First-principles data

compound & symmetry & functional & result \\
\hline
MgHfRh2 & Fm-3m, #225 & r2SCAN meta-GGA & imaginary part of the dielectric constant due to interband transitions at 3 eV 9.6; imaginary part of the dielectric constant due to interband transitions at 5 eV 13 \\
Sc2V2C3 & C2/m, #12 & r2SCAN meta-GGA & imaginary part of the dielectric constant due to interband transitions at 0.5 eV 21; imaginary part of the dielectric constant due to interband transitions at 0.75 eV 30; imaginary part of the dielectric constant due to interband transitions at 1 eV 27; imaginary part of the dielectric constant due to interband transitions at 1.25 eV 21; imaginary part of the dielectric constant due to interband transitions at 1.5 eV 21; imaginary part of the dielectric constant due to interband transitions at 2 eV 15 \\
V5B2As & I4/mcm, #140 & r2SCAN meta-GGA & imaginary part of the dielectric constant due to interband transitions at 3 eV 15; imaginary part of the dielectric constant due to interband transitions at 5 eV 11 \\
Y5Pd4Cu & P4/mmm, #123 & r2SCAN meta-GGA & imaginary part of the dielectric constant due to interband transitions at 0.5 eV 30; imaginary part of the dielectric constant due to interband transitions at 0.75 eV 14; imaginary part of the dielectric constant due to interband transitions at 1 eV 8.7; imaginary part of the dielectric constant due to interband transitions at 1.25 eV 11; imaginary part of the dielectric constant due to interband transitions at 1.5 eV 12; imaginary part of the dielectric constant due to interband transitions at 2 eV 7.1 \\
WRu3 & P-6m2 & r2SCAN meta-GGA & imaginary part of the dielectric constant due to interband transitions at 3 eV 25; imaginary part of the dielectric constant due to interband transitions at 5 eV 14 \\
TiB & Pnma & r2SCAN meta-GGA & imaginary part of the dielectric constant due to interband transitions at 3 eV 15; imaginary part of the dielectric constant due to interband transitions at 5 eV 11 \\
SrAu3Zn & I4mm, #107 & r2SCAN meta-GGA & imaginary part of the dielectric constant due to interband transitions at 0.5 eV 46; imaginary part of the dielectric constant due to interband transitions at 0.75 eV 33; imaginary part of the dielectric constant due to interband transitions at 1 eV 22; imaginary part of the dielectric constant due to interband transitions at 1.25 eV 27; imaginary part of the dielectric constant due to interband transitions at 1.5 eV 26; imaginary part of the dielectric constant due to interband transitions at 2 eV 16 \\
Sc3PdPtIn3 & P-6, #174 & r2SCAN meta-GGA & imaginary part of the dielectric constant due to interband transitions at 0.5 eV 51; imaginary part of the dielectric constant due to interband transitions at 0.75 eV 34; imaginary part of the dielectric constant due to interband transitions at 1 eV 43; imaginary part of the dielectric constant due to interband transitions at 1.25 eV 39; imaginary part of the dielectric constant due to interband transitions at 1.5 eV 29; imaginary part of the dielectric constant due to interband transitions at 2 eV 17 \\
CuTe2 & Pnnm, #58 & r2SCAN+rVV10 & imaginary part of the dielectric constant due to interband transitions at 0.5 eV 22; imaginary part of the dielectric constant due to interband transitions at 0.75 eV 27; imaginary part of the dielectric constant due to interband transitions at 1 eV 15; imaginary part of the dielectric constant due to interband transitions at 1.25 eV 14; imaginary part of the dielectric constant due to interband transitions at 1.5 eV 19; imaginary part of the dielectric constant due to interband transitions at 2 eV 18 \\
La2Pd6GaSi & Pmmn, #59 & r2SCAN meta-GGA & imaginary part of the dielectric constant due to interband transitions at 0.5 eV 72; imaginary part of the dielectric constant due to interband transitions at 0.75 eV 46; imaginary part of the dielectric constant due to interband transitions at 1 eV 35; imaginary part of the dielectric constant due to interband transitions at 1.25 eV 28; imaginary part of the dielectric constant due to interband transitions at 1.5 eV 22; imaginary part of the dielectric constant due to interband transitions at 2 eV 17 \\
YCoSi2 & Cmcm & r2SCAN meta-GGA & imaginary part of the dielectric constant due to interband transitions at 0.5 eV 41; imaginary part of the dielectric constant due to interband transitions at 0.75 eV 32; imaginary part of the dielectric constant due to interband transitions at 1 eV 21; imaginary part of the dielectric constant due to interband transitions at 1.25 eV 16; imaginary part of the dielectric constant due to interband transitions at 1.5 eV 14; imaginary part of the dielectric constant due to interband transitions at 2 eV 10 \\
La2Sc2Pt2O & I4/mmm, #139 & r2SCAN meta-GGA & imaginary part of the dielectric constant due to interband transitions at 0.5 eV 72; imaginary part of the dielectric constant due to interband transitions at 0.75 eV 31; imaginary part of the dielectric constant due to interband transitions at 1 eV 22; imaginary part of the dielectric constant due to interband transitions at 1.25 eV 23; imaginary part of the dielectric constant due to interband transitions at 1.5 eV 17; imaginary part of the dielectric constant due to interband transitions at 2 eV 15 \\